Simulation summary

GeSi2N4 (space group R3m), neutral Ge-on-Si antisite (6-fold site), 28-atom cell, from the pure elements by PBEsol => formation enthalpy 2.79 eV
ordered In0.6Ga0.4As0.6Sb0.4 (space group Cm), neutral Va_In center (next to 1 As and 3 Sb), 30-atom supercell, referenced to the pure elements by r²SCAN => formation enthalpy 1.98 eV
GaAlNAs (space group R3m), neutral Va_As center, 28-atom supercell, referenced to the pure elements by MACE-MPA-0 (machine-learned potential) => formation enthalpy 0.11 eV
beta-FeB, neutral B_i center, 32-atom host supercell, Fe-rich regime by PBE => formation enthalpy 3.41 eV
InGaP2 (space group P3m1), neutral In-on-P antisite (next to 3 Ga and 1 In), 36-atom cell, from the pure elements by PBEsol (remark: doubtful) => formation enthalpy 2.43 eV
α-AlF3 (space group R-3c), neutral F interstitial, 32-atom cell, Al-rich by PBE => formation enthalpy 6.52 eV
Al2S3 (space group Cc), neutral Al vacancy (site 2 of 2), 30-atom cell, S-rich by PBEsol (remark: doubtful: it includes the strain energy of another functional's geometry) => formation enthalpy 2.30 eV
LaY (space group R3m), neutral C_i center, 24-atom host supercell, Y-rich regime by PBE => formation enthalpy -0.50 eV
SnSi5C6 (space group P3m1), neutral C_Si center (site 4 of 5), 48-atom supercell, referenced to the pure elements by LDA (remark: doubtful: it includes the strain energy of another functional's geometry) => formation enthalpy 4.59 eV
CrFe2Al (space group Fm-3m), neutral Cr vacancy, 32-atom cell, from the pure elements by PBEsol => formation enthalpy 1.91 eV
AlTaN2O (space group Cc), neutral Va_N center (next to 1 Al and 2 Ta), 40-atom supercell, referenced to the pure elements by r²SCAN (remark: doubtful: it includes the strain energy of another functional's geometry) => formation enthalpy 4.87 eV
PdNiGe2 (space group Pmn2_1), neutral Va_Ni center, 32-atom supercell, referenced to the pure elements by PBE (remark: doubtful: it includes the strain energy of another functional's geometry) => formation enthalpy 0.94 eV